{"compound": "diamond cubic Si", "space_group": "Fd-3m", "system": "interstitial As, charge 0, spin 1/2, about Cs symmetry, nucleus: Si with 4 Si at 2.32 to 2.36 Å, 4.72 Å from the atom with the most spin, mean of 2 alike", "method": "HSE06", "remark": "the isotropic part lacks core polarization", "isotropic part of the ²⁹Si hyperfine tensor [MHz]": -45.6, "A_dip(²⁹Si) (A∥ = A_iso + 2A_dip) [MHz]": -4.37}